DFT results

Ti (space group P63/mmc, hexagonal), Bi substituting for Ti at the unstable stacking fault for 1/3[-12-10] slip on (10-10) by r2SCAN (remark: this method probably overstates the magnetism) => distance between bismuth and its closest atom, for Bi on the site nearest the fault plane 2.849 Å, dNN(Bi) far from the fault 2.93 Å